First-principles data

1. La3Ga (P63/mmc): r2SCAN+SOC electronic DOS in a window of about ±0.4 eV centered on the Fermi energy 1.014 states/eV per atom
2. LaAg2O4 (I41/a), neutral O interstitial, 28-atom cell: HSE06 electronic DOS in a window of about ±0.4 eV centered on the Fermi energy 0.247 states/eV per atom
3. Sr5Al5Sn (P-6m2, No. 187), Pb substituting for Al (3-fold site), 1/20 substitution: r2SCAN electronic DOS in a window of about ±0.4 eV centered on the Fermi energy 0.320 states/eV per atom
4. V2Cr2Al5 (Immm, No. 71): PBEsol electronic DOS in a window of about ±0.4 eV centered on the Fermi energy 0.867 states/eV per atom, electron spin polarization in an energy window around E_F 0.72 %, max. Γ phonon freq. (computed cell) 372.9 1/cm, maximum local spin moment 1.122 μ_B
5. ZrTi5C6 (P-3m1), B substituting for C (site 1 of 3), 1 in 24: HSE06 electronic DOS in a window of about ±0.4 eV centered on the Fermi energy 0.115 states/eV per atom
6. Pd (Fm-3m, No. 225), Ge substitutional, 1/27 substitution: HSE06 electronic DOS in a window of about ±0.4 eV centered on the Fermi energy 1.165 states/eV per atom
7. Y8SiAs4S3 (R-3m, No. 166), neutral antisite S on the As sublattice (site 1 of 2), 32-atom host supercell: WC electronic DOS in a window of about ±0.4 eV centered on the Fermi energy 0.269 states/eV per atom
8. SrCa2Ir (Cmcm, No. 63): r2SCAN electronic DOS in a window of about ±0.4 eV centered on the Fermi energy 0.504 states/eV per atom